Simulation summary

We ran r2SCAN+rVV10 on a single Cu adatom at an A-type step on Cu(111) with 50% Ta in the edge row, at every other site (remark: this method missed its lab check on metal adatoms; the added element's arrangement is assumed) and found that its adsorption energy at the step's foot, from the free atom (negative if bound) is -4.095 eV.